Simulation summary

In<sub>5</sub>AlN<sub>6</sub> (P3m1), neutral In vacancy (V<sub>In</sub>) (site 3 of 5), 36 atoms/cell / PBEsol / mean outward shift of the defect site's first shell of neighbours: 0.144 Å / largest shift of a host atom: 0.167 Å
HfZrC2 (R-3m), neutral Hf vacancy, 28-atom cell / PBE / mean outward shift of the defect site's first shell of neighbours: 0.123 Å / largest shift of a host atom: 0.124 Å
TaMoN2 (Pmm2), neutral Ta-on-Mo antisite, 32-atom cell / PBE / mean outward shift of the defect site's first shell of neighbours: -0.013 Å / largest shift of a host atom: 0.020 Å
BaPbSn<sub>2</sub>O<sub>6</sub> (Amm2), neutral O vacancy (V<sub>O</sub>) (2-fold site), 30 atoms/cell / PBEsol / mean outward shift of the defect site's first shell of neighbours: -0.108 Å / largest shift of a host atom: 0.447 Å
ordered RuCl₁.₅Br₁.₅ (#38), neutral Ru-on-Cl antisite (site 1 of 2), supercell of 32 atoms / rev-vdW-DF2 / mean outward shift of the defect site's first shell of neighbours: -0.368 Å / largest shift of a host atom: 0.789 Å
BSbO4 (I-4), neutral Sb vacancy, 24-atom cell / r²SCAN / mean outward shift of the defect site's first shell of neighbours: 0.443 Å / largest shift of a host atom: 0.754 Å
W<sub>2</sub>S<sub>2</sub>SeTe (P3m1), neutral Se-on-Te antisite (Se<sub>Te</sub>), 24 atoms/cell / r²SCAN+D3(BJ) / mean outward shift of the defect site's first shell of neighbours: -0.028 Å / largest shift of a host atom: 0.028 Å
MgCd<sub>3</sub>Zn<sub>2</sub>S<sub>6</sub> (P1), neutral Cd vacancy (V<sub>Cd</sub>) (site 3 of 3), 24 atoms/cell / PBE / mean outward shift of the defect site's first shell of neighbours: -0.040 Å / largest shift of a host atom: 0.152 Å
orthorhombic W<sub>2</sub>C, neutral W vacancy (V<sub>W</sub>), 24 atoms/cell / PBEsol / mean outward shift of the defect site's first shell of neighbours: -0.070 Å / largest shift of a host atom: 0.129 Å
SnPtS<sub>2</sub>Se<sub>2</sub> (P3m1), neutral Pt vacancy (V<sub>Pt</sub>), 24 atoms/cell / PBE+D3(BJ) / mean outward shift of the defect site's first shell of neighbours: -0.103 Å / largest shift of a host atom: 0.829 Å
Hg<sub>2</sub>SeTe (R3m), neutral Hg vacancy (V<sub>Hg</sub>) (next to 3 Se and 1 Te), 28 atoms/cell / PBEsol / mean outward shift of the defect site's first shell of neighbours: -0.166 Å / largest shift of a host atom: 0.313 Å
Al5PSbAs3 (P1), neutral Al vacancy (next to 2 As and 2 P), 30-atom cell / PBEsol / mean outward shift of the defect site's first shell of neighbours: -0.182 Å / largest shift of a host atom: 0.368 Å
YAu4Ag (F-43m), neutral Y-on-Au antisite, 24-atom cell / PBEsol / mean outward shift of the defect site's first shell of neighbours: -0.003 Å / largest shift of a host atom: 0.964 Å
CdTe (P3m1), neutral Cd vacancy (V<sub>Cd</sub>), 36 atoms/cell / PBEsol / mean outward shift of the defect site's first shell of neighbours: -0.285 Å / largest shift of a host atom: 0.313 Å
Ge<sub>2</sub>Si<sub>9</sub>C (P3m1), neutral Si vacancy (V<sub>Si</sub>) (site 8 of 9), 48 atoms/cell / PBEsol / mean outward shift of the defect site's first shell of neighbours: 0.237 Å / largest shift of a host atom: 0.486 Å
SrMg<sub>4</sub>Ti (P-6m2), neutral Ti-on-Mg antisite (Ti<sub>Mg</sub>) (next to 6 Mg), 36 atoms/cell / LDA / mean outward shift of the defect site's first shell of neighbours: -0.053 Å / largest shift of a host atom: 0.094 Å